First-principles data

DFT (r2SCAN) gives TaFeSi (Pnma) (treated as non-magnetic) an average volume per atom of 13.2 Å^3/atom.
DFT (r2SCAN) gives NbSi (010) (Cmcm) a workfunction of 4.56 eV.
DFT (r2SCAN) predicts that SrYO(BO₃) (Amm2) has a D_calc of 4.38 g cm⁻³ and an atomization energy per atom of 6.67 eV per atom.
DFT (r2SCAN) gives Ti₂Pt₃Ag (Pmma) an average volume per atom of 15.8 Å^3/atom.